First-principles data

r²SCAN+D3(BJ) gives a 2D slab of trigonal Cd2AsI (space group P3m1, #156) (number of layers: 2) (remark: doubtful) an ionization potential (IP) of 3.89 eV. DFT-LDA predicts that a (1 0 1) slab of tetragonal InTe (space group I4/mcm, #140) (d_slab = 10.7 Å) (remark: doubtful: it includes the strain energy of another functional's geometry) has a specific surface energy of 0.48 J/m^2. r²SCAN gives a substitutional Ga atom (site 2 of 2) in 4H-Ge (3.12% Ga doping) a unit-cell parameter a of 4.000 Å, a length of lattice vector c of 13.16 Å, an average distance from the dopant site to its 4 nearest neighbors of 2.432 Å and a change in average atomic volume of -0.020 %. GGA-PBEsol gives tetragonal MnCo (space group P4/mmm, #123) a crystal density of 9.346 g/cm³, an average distance from each atom to its closest neighbor of 2.414 Å, an average distance from Mn to its 12 nearest neighbors of 2.428 Å and an average distance from Co to its 12 nearest neighbors of 2.428 Å. DFT-LDA gives a neutral Cd vacancy (site 4 of 4) in trigonal Cd4Hg2SSe5 (space group P3m1, #156) (calculated in a cell of 36 atoms) a theoretical energy separation between the highest filled and lowest empty states of 0.000 eV. DFT-LDA predicts that monoclinic ordered NiGe0.5Si0.5 (space group P2_1, #4) has a DOS within ~0.2 eV of EF of 0.355 states/eV per atom. HSE06@PBE gives a (1 0 0) slab of tetragonal ordered Ge0.5Si0.5O2 (space group P-42_1m, #113) (d_slab = 8.6 Å) an ionization potential (IP) of 9.85 eV. HSE03 gives the (001) surface of InAs (space group Pa-3) (3.8 Å film) an electron affinity (EA) of 3.44 eV. Experimentally, InAs (cubic, F-43m) has an electron affinity of 4.9 eV.